Calculated properties

compound; symmetry; system; theory; remark; result
orthorhombic Fe4Ni3Mn; Pmmm, orthorhombic; -; r2SCAN; -; "density of states within about 0.2 eV of the Fermi level 0.634 states/eV per atom; spin polarisation near the Fermi level -57.87 %; largest spin moment on one atom 3.612 μB"
tetragonal SrLaRu2Ge2; P4mm, tetragonal; +2.25% [100]/[001] shear strain; HISS; -; "density of states within about 0.2 eV of the Fermi level 0.539 states/eV per atom; energy relative to the unstrained cell 1.024 meV/atom; shear stress 0.643 GPa"
tetragonal La3RhTe2; I4/mmm, tetragonal; fixed La3RhSe2 cell; AM05; -; density of states within about 0.2 eV of the Fermi level 0.844 states/eV per atom
tetragonal TiLiAu; I4mm, tetragonal; -; PBEsol+SOC; not the ground state; "density of states within about 0.2 eV of the Fermi level 0.734 states/eV per atom; largest spin moment on one atom 0.512 μB; largest orbital moment on one atom, in size 0.011 μB"
trigonal SrScAg2Ga2; P-3m1, trigonal; uniaxial strain ε = +0.75% along [0001]; r2SCAN-L; -; "density of states within about 0.2 eV of the Fermi level 0.520 states/eV per atom; energy relative to the unstrained cell 0.242 meV/atom; uniaxial stress, positive in tension 0.627 GPa"
tetragonal VRu4Ge3; I4/mmm, tetragonal; -; BEEF-vdW; -; "density of states within about 0.2 eV of the Fermi level 0.525 states/eV per atom; spin polarisation near the Fermi level 72.14 %; largest spin moment on one atom 0.800 μB"
orthorhombic In4NSb3; Pmm2, orthorhombic; -; PBEsol+D3(BJ); -; density of states within about 0.2 eV of the Fermi level 0.138 states/eV per atom
hexagonal Ti3Cu2Ga3; P-62m, hexagonal; -; optB88-vdW; -; density of states within about 0.2 eV of the Fermi level 0.792 states/eV per atom
tetragonal Ba2BiVN4; P4mm, tetragonal; at 16 GPa; r2SCAN; -; density of states within about 0.2 eV of the Fermi level 0.191 states/eV per atom
IrNi4; Immm; -; PBEsol; -; "density of states within about 0.2 eV of the Fermi level 1.731 states/eV per atom; spin polarisation near the Fermi level -20.65 %; largest spin moment on one atom 0.514 μB"
tetragonal TaRhPtZn; I-4m2, tetragonal; -; SCAN; -; "density of states within about 0.2 eV of the Fermi level 0.242 states/eV per atom; mean Fermi velocity 3.665 10⁵ m/s"
tetragonal CuLi8; I4/mmm, tetragonal; -; BEEF-vdW; -; density of states within about 0.2 eV of the Fermi level 0.451 states/eV per atom
orthorhombic Ni2CuSn; Pmmn, orthorhombic; -; MS1; -; "density of states within about 0.2 eV of the Fermi level 0.461 states/eV per atom; energy relative to the Fm-3m structure -13.24 meV/atom"
tetragonal Pd4Sn2BiSb; I-4m2, tetragonal; fixed Au4Sn2BiSb cell; HSE06; -; density of states within about 0.2 eV of the Fermi level 0.454 states/eV per atom
CoRu2Sb; Fm-3m; +3% biaxial strain in the (111) plane, other dimensions held; HSE06; -; "density of states within about 0.2 eV of the Fermi level 0.296 states/eV per atom; spin polarisation near the Fermi level 43.13 %; largest spin moment on one atom 2.293 μB"
rhombohedral Mg4HgTe5; R-3m, rhombohedral; -; vdW-DF3-opt1; -; density of states within about 0.2 eV of the Fermi level 0.261 states/eV per atom
trigonal TiPtSe2Te2; P3m1, trigonal; -; LDA; -; density of states within about 0.2 eV of the Fermi level 0.392 states/eV per atom
tetragonal PtNi2CuGa4; P4mm, tetragonal; -; PBEsol; -; density of states within about 0.2 eV of the Fermi level 0.366 states/eV per atom
tetragonal Bi2RuFeO6; P4/mmm, tetragonal; -; r2SCAN+rVV10; -; "density of states within about 0.2 eV of the Fermi level 0.234 states/eV per atom; spin polarisation near the Fermi level -68.77 %; largest spin moment on one atom 4.003 μB"
orthorhombic Ti5Ir; Cmmm, orthorhombic; -; MS-B86bl; -; density of states within about 0.2 eV of the Fermi level 1.547 states/eV per atom
tetragonal TaPd6Zn; P4/mmm, tetragonal; at 6 GPa; HSE12s; doubtful; density of states within about 0.2 eV of the Fermi level 0.188 states/eV per atom
hexagonal TiPt2CoGe2; P-6m2, hexagonal; at 6 GPa; PBEsol; -; "density of states within about 0.2 eV of the Fermi level 0.925 states/eV per atom; spin polarisation near the Fermi level -4.87 %; largest spin moment on one atom 0.382 μB"
tetragonal Nb3Pt2; I4/mmm, tetragonal; -; PBEsol; -; "density of states within about 0.2 eV of the Fermi level 0.797 states/eV per atom; shear modulus (Hill average) 69.52 GPa; Young's modulus (Hill average) 188.8 GPa; elastic constant C11 275.5 GPa; elastic constant C12 217.5 GPa; elastic constant C13 164.9 GPa"
tetragonal Rh2CoAl3; P4/mmm, tetragonal; -; OFR2; -; "density of states within about 0.2 eV of the Fermi level 0.256 states/eV per atom; spin polarisation near the Fermi level 36.74 %; largest spin moment on one atom 0.488 μB"